formula & symmetry & theory & G [GPa] & Young modulus [GPa] \\
\hline
Ni-Ga-Al compound Ni$_2$Ga$_2$Al & P$\bar{3}$m1 & r²SCAN & 83 & 209 \\